sodium hexafluorozirconate (P$\bar{3}$1m), neutral Ar at an interstitial site, 27-atom supercell, elemental reference states | MACE-MPA-0 (machine-learned potential) | formation energy: 1.97 eV
AlCu$_{2}$Ag (P4mm), neutral Cu-site vacancy (8-fold site), 32-atom supercell, elemental reference states | GGA-PBEsol | formation energy: 0.82 eV
CdBeGe$_{2}$As$_{4}$ (I$\bar{4}$), neutral Ge on the As site, 32-atom supercell, elemental reference states | HSE (remark: doubtful: it includes the strain energy of another functional's geometry) | formation energy: 1.27 eV
SrAu4Sb (F-43m), neutral Sb vacancy, 24-atom cell, from the pure elements | GGA-PBEsol | formation energy: 0.41 eV
Au$_{13}$Pt$_{2}$ (P$\bar{1}$), neutral Au-site vacancy (site 6 of 7), supercell of 30 atoms, under gold-rich conditions | r2SCAN+SOC (remark: doubtful: it includes the strain energy of another functional's geometry) | formation energy: 0.72 eV
chromium triiodide (P$\bar{3}$1m), neutral Cr-site vacancy, supercell of 24 atoms, under chromium-rich conditions | MACE-MPA-0 (machine-learned potential) (remark: doubtful: it includes the strain energy of another functional's geometry) | formation energy: 2.72 eV
WZn6 (Fm-3m), neutral W vacancy, 28-atom cell, Zn-rich | PET-OMat-S (machine-learned potential) | formation energy: 2.19 eV
ordered SnS$_{1.25}$Te$_{0.75}$ (Pm), neutral Sn-site vacancy (site 2 of 4), 24-atom supercell, elemental reference states | DFT-LDA (remark: doubtful: it includes the strain energy of another functional's geometry) | formation energy: 1.93 eV
TiAg$_{2}$K$_{2}$Se$_{4}$ (C222), neutral Se on the Ag site (site 2 of 2), 36-atom supercell, elemental reference states | HSE (remark: doubtful: it includes the strain energy of another functional's geometry) | formation energy: 2.34 eV
ordered RbMg$_{0.5}$Zn$_{0.5}$F$_{3}$ (P4/mmm), neutral interstitial Mg, 30-atom supercell, elemental reference states | HSE (remark: doubtful: it includes the strain energy of another functional's geometry) | formation energy: 2.11 eV
Ga$_{3}$CoY$_{4}$ (Pmm2), neutral Co on the Ga site (site 2 of 3), 32-atom supercell, elemental reference states | r²SCAN | formation energy: 1.84 eV
α-sodium thioantimonate, neutral H at an interstitial site, 32-atom supercell, elemental reference states | MACE-MPA-0+D3(BJ) (machine-learned potential) | formation energy: 0.27 eV
Ga5As3Sb2 (I-4m2), neutral Sb vacancy, 30-atom cell, from the pure elements | GGA-PBEsol | formation energy: 2.61 eV
NiRh$_{5}$Mg$_{2}$B$_{2}$ (P4/mbm), neutral H at an interstitial site, 40-atom supercell, elemental reference states | r²SCAN | formation energy: -0.10 eV
GaMnV (I4mm), neutral vanadium on the Ga site, 27-atom supercell, elemental reference states | r²SCAN | formation energy: -0.42 eV
ordered NbAs$_{0.375}$P$_{0.625}$ (Cmm2), neutral P-site vacancy (site 1 of 3), 32-atom supercell, elemental reference states | PET-MAD-S 1.6 (machine-learned potential) | formation energy: 4.08 eV
CoRhSrO$_{6}$ (P312), neutral interstitial O, 27-atom supercell, elemental reference states | GGA-PBEsol (remark: doubtful) | formation energy: 0.67 eV
ZnCaBaTe$_{3}$ (Cmcm), neutral Te-site vacancy (6-fold site), 36-atom supercell, elemental reference states | r²SCAN | formation energy: 3.32 eV
AlMo$_{14}$W (P4/mmm), neutral Mo-site vacancy (site 2 of 5), 32-atom supercell, elemental reference states | HSE (remark: doubtful: it includes the strain energy of another functional's geometry) | formation energy: 4.20 eV
AuPtSr$_{2}$N (P4/mmm), neutral interstitial Au, 30-atom supercell, elemental reference states | GGA-PBEsol | formation energy: 1.27 eV
Y2PtAl (P4/mmm), neutral Al vacancy, 32-atom cell, from the pure elements | PET-OMAD-S (machine-learned potential) | formation energy: 1.10 eV
BaIr2O6 (P-31m), neutral O interstitial, 27-atom cell, from the pure elements | TM (remark: doubtful: it includes the strain energy of another functional's geometry) | formation energy: 0.71 eV
Al$_{6}$CoRh$_{3}$Ru$_{2}$ (I4/mmm), neutral Rh-site vacancy (14-fold site), 24-atom supercell, elemental reference states | PET-OMat-S (machine-learned potential) | formation energy: 2.73 eV
AlInBSb$_{3}$ (Imm2), neutral Al-site vacancy, 30-atom supercell, elemental reference states | PET-MAD-S 1.6 (machine-learned potential) | formation energy: 1.96 eV
TaHf$_{2}$SSe$_{5}$, neutral Se-site vacancy (site 1 of 5) in a sheet, 27-atom supercell, elemental reference states | GGA-PBEsol | formation energy: 3.13 eV
Sn$_{3}$PtNb$_{12}$ (Pmmm), neutral Nb-site vacancy (site 5 of 5), 32-atom supercell, elemental reference states | r2SCAN+SOC | formation energy: 2.27 eV
Ga$_{2}$La$_{6}$NO (Fm$\bar{3}$m), neutral La-site vacancy, 30-atom supercell, elemental reference states | r2SCAN+D3(BJ)-ATM (remark: doubtful: it includes the strain energy of another functional's geometry) | formation energy: 1.62 eV
Zn$_{2}$Cd$_{4}$MgTe$_{7}$ (Imm2), neutral interstitial Te, 28-atom supercell, elemental reference states | GGA-PBEsol | formation energy: 1.71 eV
Cu$_{2}$AgAsS$_{4}$ (I$\bar{4}$2m), neutral H at an interstitial site, 40-atom supercell, elemental reference states | PET-OMat-S (machine-learned potential) | formation energy: 0.60 eV
Cu$_{2}$Ag$_{3}$La$_{2}$ (C2/m), neutral La-site vacancy, 28-atom supercell, elemental reference states | HSE (remark: doubtful: it includes the strain energy of another functional's geometry) | formation energy: 2.25 eV
ScGeSbTe4 (Cm), neutral Cu interstitial, 42-atom cell, from the pure elements | HSE (remark: doubtful: it includes the strain energy of another functional's geometry) | formation energy: -0.03 eV
Ca6ZnAl (C2/m), neutral Ca-on-Zn antisite, 32-atom cell, from the pure elements | BEEF-vdW (remark: doubtful: it includes the strain energy of another functional's geometry) | formation energy: 0.85 eV